First-principles data

r2SCAN with HSE06 band edges predicts that Te on Se's site in Cu2HfTe2Se (C2/m) (in the growth that favours it most) has a formation energy with Fermi level at valence band top (charge 0) of -0.01 eV.

r2SCAN with HSE06 band edges predicts that interstitial zinc in silver zinc phosphate (P2_1/c) (remark: further charges may be stable) has a unpaired electrons (charge +2) of 0.00, a unpaired electrons (charge +1) of 1 and a unpaired electrons (charge 0) of 0.00.